Calculated properties

Calculations on Al₂CS (space group P4̄m2) with DFT (LDA) (remark: doubtful: it includes the strain energy of another functional's geometry) yield an energy of formation of -0.61 eV per atom.